Simulation summary

crystal	space group	case	theory	remark	Zr-91 spin-dipolar hyperfine constant A_dip (A∥ = A_iso + 2A_dip) [MHz]
monoclinic zirconium(IV) oxide	-	nickel dopant on a zirconium site, charge +2, spin 1, about C1 symmetry, nucleus: Zr with 7 O at 2.03 to 2.38 Å, 2.38 Å from the atom with the most spin	PBEsol on HSE06 geometries	hardly checked against measurements for such a metal; a lower, rearranged state exists; the isotropic part lacks core polarization	-0.40
ordered Hf0.5Zr0.5O2	Pc	lanthanum–yttrium defect pair (La(Zr)–Y(Zr)), polar orthorhombic phase, Hf and Zr in alternate (001) planes, charge -1, spin 1/2, about C1 symmetry, nucleus: Zr with 7 O at 2.05 to 2.21 Å, 3.11 Å from the atom with the most spin	DD-PBE0 on HSE06 geometries	this charge is never the stable one; the isotropic part lacks core polarization	0.16